DFT results

When ordered K$_{0.75}$Rb$_{0.25}$I (space group Cmmm) is calculated with DFT-LDA, the electron band mass is 0.32 m₀.
When Nb1 O5 V1 (space group P4/nmm) is calculated with r²SCAN (remark: doubtful), the electron band mass is 0.98 m₀.
We ran GGA-PBEsol on Ag1 Cs1 Te1 (space group P$\bar{6}$m2) and found that its electron band mass is 0.08 m₀.
We ran GGA-PBEsol on Mg1 O6 Se1 Sn1 (space group P312) and found that its electron band mass is 0.32 m₀.